With r2SCAN meta-GGA, we obtain for Ba₆RhPt₂Ag (space group #146) an average Bader charge of Ba of 1.05 e, an average Bader charge of Rh of -1.76 e, an average Bader charge of Pt of -1.67 e and an average Bader charge of Ag of -1.21 e. Calculations on Cs₂Mn₃PuF₁₂ (space group #12) with r2SCAN+U yield an average Bader charge of Cs of 0.95 e, an average Bader charge of Mn of 1.76 e, an average Bader charge of Pu of 2.47 e and an average Bader charge of F of -0.80 e. With r2SCAN+rVV10, we obtain for CaYBiSe4 (space group P2/m) an average Bader charge of Ca of 1.51 e, an average Bader charge of Y of 1.97 e, an average Bader charge of Bi of 1.13 e and an average Bader charge of Se of -1.15 e. With r2SCAN meta-GGA, we obtain for Cs₂RbAlH₆ (space group #225) an average Bader charge of Cs of 0.79 e, an average Bader charge of Rb of 0.77 e, an average Bader charge of Al of 2.34 e and an average Bader charge of H of -0.78 e. Calculations on Ba₃SrGa₂ (space group #26) with r2SCAN meta-GGA yield an average Bader charge of Ba of 0.94 e, an average Bader charge of Sr of 1.19 e and an average Bader charge of Ga of -2.00 e. Calculations on In₅Ga₇ (space group #1) with r2SCAN meta-GGA yield an average Bader charge of In of 0.18 e and an average Bader charge of Ga of -0.13 e. With r2SCAN meta-GGA, we obtain for Pt12Sn3Bi (space group P4/mmm) an average Bader charge of Pt of -0.40 e, an average Bader charge of Sn of 1.25 e and an average Bader charge of Bi of 1.04 e. With r2SCAN meta-GGA, we obtain for Co₂Ta₉S₆ (space group #189) an average Bader charge of Co of -1.44 e, an average Bader charge of Ta of 1.10 e and an average Bader charge of S of -1.17 e. With r2SCAN meta-GGA, we obtain for LaZrAs₂ (space group #166) an average Bader charge of La of 1.55 e, an average Bader charge of Zr of 1.75 e and an average Bader charge of As of -1.65 e. With r2SCAN+rVV10, we obtain for HoAl₃Cl₁₂ (space group #151) an average Bader charge of Ho of 2.14 e, an average Bader charge of Al of 2.46 e and an average Bader charge of Cl of -0.79 e. With r2SCAN+U, we obtain for NaMoF₆ (space group #12) an average Bader charge of Na of 0.92 e, an average Bader charge of Mo of 3.02 e and an average Bader charge of F of -0.66 e. With r2SCAN meta-GGA, we obtain for Hf3NiAl2N (space group Fd-3m) an average Bader charge of Hf of 1.34 e, an average Bader charge of Ni of -2.65 e, an average Bader charge of Al of 0.31 e and an average Bader charge of N of -1.98 e. With r2SCAN+rVV10, we obtain for Ba5BiI5 (space group C2/m) an average Bader charge of Ba of 1.28 e, an average Bader charge of Bi of -1.94 e and an average Bader charge of I of -0.89 e. With r2SCAN meta-GGA, we obtain for Cu2ZnGeSe2S2 (space group Fmm2) an average Bader charge of Cu of 0.48 e, an average Bader charge of Zn of 0.89 e, an average Bader charge of Ge of 1.16 e, an average Bader charge of Se of -0.67 e and an average Bader charge of S of -0.84 e. With r2SCAN meta-GGA, we obtain for CaHoCuS₃ (space group #63) an average Bader charge of Ca of 1.55 e, an average Bader charge of Ho of 1.93 e, an average Bader charge of Cu of 0.38 e and an average Bader charge of S of -1.29 e. Calculations on AgGe₂O₂(AsO₄) (space group #15) with r2SCAN meta-GGA yield an average Bader charge of Ag of 0.72 e, an average Bader charge of Ge of 2.51 e, an average Bader charge of As of 1.85 e and an average Bader charge of O of -1.26 e.